{"formula": "NaSr2InI6", "sg": "R3", "xc": "r²SCAN+rVV10", "E_form [eV/atom]": -1.52}
{"formula": "Ru7Mo", "sg": "P-6m2, #187", "xc": "r2SCAN", "E_form [eV/atom]": -0.04}
{"formula": "Ir2MoV", "sg": "P4/mmm, #123", "xc": "r2SCAN", "E_form [eV/atom]": -0.42}
{"formula": "Al3PdCa4", "sg": "Pmm2, #25", "xc": "r2SCAN", "E_form [eV/atom]": -0.38}
{"formula": "ScAc2Rb3S6", "sg": "C2/m, #12", "xc": "r²SCAN+rVV10", "E_form [eV/atom]": -2.09}
{"formula": "Cu2SbTe", "sg": "P-6m2, #187", "xc": "r2SCAN", "E_form [eV/atom]": 0.04}
{"formula": "La6SbAs2P3", "sg": "C2/m", "xc": "r²SCAN+rVV10", "E_form [eV/atom]": -1.75}
{"formula": "Au2Pd6Ti", "sg": "Fmmm, #69", "xc": "r2SCAN", "E_form [eV/atom]": -0.36}
{"formula": "ZnAuPtMn", "sg": "P4mm, #99", "xc": "r2SCAN", "E_form [eV/atom]": -0.49}
{"formula": "InBr2F", "sg": "C2/m, #12", "xc": "r²SCAN+rVV10", "E_form [eV/atom]": -1.56}
{"formula": "Fe6ScP4", "sg": "P-6m2, #187", "xc": "r2SCAN", "E_form [eV/atom]": -0.55}
{"formula": "CuIr2Mg3", "sg": "Cmmm, #65", "xc": "r2SCAN", "E_form [eV/atom]": -0.29}
{"formula": "C15H12N2O2S", "sg": "P2_1, #4", "xc": "r²SCAN+rVV10", "E_form [eV/atom]": -0.12}
{"formula": "Pu3Br7Cl", "sg": "P3m1", "xc": "r²SCAN+rVV10", "E_form [eV/atom]": -1.94}
{"formula": "CoS2", "sg": "Pnnm", "experiment": "CoS2 (cubic, Pa-3): formation enthalpy -153.1 kJ/mol (298 K)", "xc": "r2SCAN", "E_form [eV/atom]": -0.46}
{"formula": "Sn2NpK3Te6", "sg": "C2/m, #12", "xc": "r²SCAN+rVV10", "E_form [eV/atom]": -0.90}